1. β-phase Si3N4 (0001) surface with areal densities of 6.0 NH2/nm² and 6.0 NH/nm², band of the N-H stretch of weakly hydrogen-bonded NH bonded to two Si (2 modes per cell) at the reacting site before the step Ru(chd)(CO)3 → Ru(chd)(CO)2* + CO (chd = 1,3-cyclohexadiene), lateral cell size 1.5 nm²: DFT (PBEsol) (remark: not checked against measurements; rough, from few k-points) I_IR per cell (in-plane, x + y) 860 km/mol
2. low-cristobalite SiO2(101) (single-silanol coverage: 4.9 nm⁻²), band of the O-H stretch of weakly hydrogen-bonded OH bonded to Si (the higher in wavenumber of 2 such; 2 modes per cell) at the reacting site before the step O-H* + SiH2I2 → O-SiH2I* + HI, lateral cell size 1.6 nm²: rev-vdW-DF2 (remark: not checked against measurements) infrared intensity per cell for polarization perpendicular to the surface 6.0 km/mol